Pt7Ni (Fm-3m) (-2% uniaxial strain along [111]) was studied in r2SCAN meta-GGA, where its magnetization M equals 0.4 μB/atom.
MnGe<sub>4</sub>Se<sub>5</sub> (Immm) was studied in HSE06 hybrid DFT, where its magnetization M equals 0.5 μB/atom.
Within LDA+U, EuNi2In2 (C2/m) is found to have a magnetization M of 1.4 μB/atom.
Within DFT-LDA, Mn<sub>5</sub>Zn (Cmmm) (fixed Mn<sub>5</sub>Al cell) is found to have a magnetization M of 0.5 μB/atom.
Within HSE06 hybrid DFT, Ba<sub>2</sub>IrCuO<sub>6</sub> (I4/m) (+3% biaxial strain in (100), no Poisson relaxation) (remark: doubtful) is found to have a magnetization M of 0.0 μB/atom.
Pt7Co (I4/mmm) was studied in rMS-RPBEl (remark: not the ground state), where its magnetization M equals 0.0 μB/atom.
Within optB88-vdW, Nb<sub>3</sub>Mn<sub>5</sub>Co<sub>3</sub>Zn (P3m1) (+1.5% [0001] uniaxial strain) is found to have a magnetization M of 0.1 μB/atom.
Within DFT (PBEsol), MnFe<sub>2</sub>Al<sub>4</sub> (R-3m) (at 10 GPa) (remark: doubtful) is found to have a magnetization M of 0.0 μB/atom.
Within r2SCAN meta-GGA, WV<sub>2</sub>O<sub>6</sub> (C2) (alternating spin-up and spin-down (110) planes) is found to have a magnetization M of 0.0 μB/atom.
Within r²SCAN+rVV10, VSnTeS₂Se (Cm, #8) (in the NbSnTeS₂Se lattice) is found to have a magnetization M of 0.2 μB/atom.
CeCu2Sn2 (I4/mmm) was studied in PBEsol+SOC, where its magnetization M equals 0.1 μB/atom.
FeTi2Si2 (P4/mbm) (on the lattice of FeTi2Ge2) was studied in WC, where its magnetization M equals 0.2 μB/atom.
TiCo<sub>5</sub>Al<sub>4</sub> (P4/mmm) (+3% [110] uniaxial strain) was studied in DFT (PBEsol), where its magnetization M equals 0.0 μB/atom.
Cs<sub>2</sub>NaMnH<sub>6</sub> (P-3m1) (+3% biaxial strain in (0001), no Poisson relaxation) was studied in AM05, where its magnetization M equals 0.2 μB/atom.
Ta<sub>2</sub>Mn<sub>3</sub>Al (P4/mmm) ((110)-plane biaxial strain: -2.4%) was studied in optB86b-vdW, where its magnetization M equals 0.3 μB/atom.
Within DFT (PBEsol), Ag<sub>2</sub>Cr<sub>3</sub>TaS<sub>8</sub> (R-3m) (parallel magnetic moments) is found to have a magnetization M of 0.6 μB/atom.